Calculated properties

Within r2SCAN meta-GGA, GdIn2O4 [R3m] is found to have a density of 7.06 g/cm³, an energy above competing phases of 60 meV/atom and a cohesive energy of 5.26 eV/atom.
Within r2SCAN meta-GGA, Zn2Ba3O5 [No. 14] is found to have a density of 5.97 g/cm³, an energy above competing phases of 13 meV/atom and a cohesive energy of 4.69 eV/atom.
Within HSE06 hybrid DFT, TiIn8CaNa10S20 [No. 3] is found to have a density of 3.72 g/cm³ and an energy above competing phases of 12 meV/atom.
W4Si3 [P4/nmm] was studied in r2SCAN meta-GGA, where its density equals 13.61 g/cm³, its energy above competing phases equals 8 meV/atom, its cohesive energy equals 6.75 eV/atom and its states at Fermi level equals 0.23 per eV per atom.
Ti2SiO6 [No. 1] was studied in r2SCAN meta-GGA, where its density equals 3.26 g/cm³, its energy above competing phases equals 46 meV/atom and its cohesive energy equals 6.63 eV/atom.
Within r2SCAN meta-GGA, SnAl2MgO6 [No. 33] is found to have a density of 4.65 g/cm³ and a cohesive energy of 5.69 eV/atom.
Within r²SCAN+rVV10, WIrSe5 [No. 2] is found to have a density of 8.60 g/cm³, an energy above competing phases of 54 meV/atom, a cohesive energy of 4.62 eV/atom and a states at Fermi level of 0.21 per eV per atom.
CuLa4P4O [No. 166] was studied in r²SCAN+rVV10, where its density equals 5.84 g/cm³, its energy above competing phases equals 332 meV/atom, its cohesive energy equals 5.38 eV/atom and its states at Fermi level equals 0.40 per eV per atom.